DFT results

SevenNet-0 (machine-learned potential) run on Re2FeB2 [P4/mbm] (remark: doubtful: it relaxed to a cell whose proportions differ from the given one's by over 8%) finished: lowest zone-center optical phonon frequency (negative if imaginary) = 58.27 cm-1